Simulation summary

cubic Cu (#225), Ti_Cu–Cl_Cu defect pair, 108 atoms in the defect-free supercell
functional: RPBE on rescaled r2SCAN geometries
remark: not checked against measurements; only an order of magnitude, with no vibrational entropy
common logarithm of the equilibrium pair formation constant at 100 °C (pairs over the product of unbound solutes, each normalised per host atom, at infinite dilution): 4.4
common logarithm of the equilibrium pair formation constant at 400 °C (pairs over the product of unbound solutes, each normalised per host atom, at infinite dilution): 3.0